Formula & Space group & Theory & Result \\
\hline
rubidium radium vanadium sulfide RbRaVS$_{4}$ & P2$_{1}$/m, no. 11 & r²SCAN+rVV10 & electric field gradient V$_{zz}$ at V -1.67 ×10²¹ V/m²; η$_{Q}$(V) 0.66; absolute value of the nuclear quadrupole coupling constant of vanadium 2.09 MHz; highest nuclear quadrupole resonance frequency of vanadium 0.428 MHz \\
Ca-Au-Al compound Ca$_{3}$Au$_{3}$Al$_{8}$ & C2/m, no. 12 & r2SCAN & C$_{abs}$/V of a small sphere in water (400–700 nm) 13 μm²/μm³; C$_{abs}$/V of a small sphere in water (700–1350 nm) 4.5 μm²/μm³ \\
PdCu2Ag & P4/mmm & r2SCAN & incompressibility 149 GPa \\
Hf$_{2}$ON$_{2}$ & P1, no. 1 & r²SCAN shifted to the HSE06 gap & n (λ = 589 nm, E at 50° to c) 2.55; refractive index at 589 nm in a direction 42° from the a axis 2.57; refractive index n at 36° from [010] (λ = 589 nm) 2.59 \\
CsSnBO3 & P213 & r2SCAN & atomic volume 21 Å³ per atom \\
Ba-Ca-Ag compound BaCa$_{2}$Ag$_{2}$ & P2$_{1}$/m, no. 11 & r2SCAN & barium 5d density of states at the Fermi energy per eV per barium atom 1.01; calcium 3d density of states at the Fermi energy per eV per calcium atom 0.55; silver 4d density of states at the Fermi energy per eV per silver atom 0.022 \\
C$_{3}$H$_{2}$K$_{2}$O$_{5}$ & P2$_{1}$/c, no. 14 & r²SCAN+rVV10 & d$_{NN}$(H–O) 0.98 Å; d$_{NN}$(H–C) 1.10 Å; d$_{NN}$(C–O) 1.25 Å; d$_{NN}$(K–O) 2.64 Å \\
cesium neodymium sulfide CsNdS$_{2}$ & R$\bar{3}$m, no. 166 & r²SCAN+rVV10 & incompressibility 44 GPa \\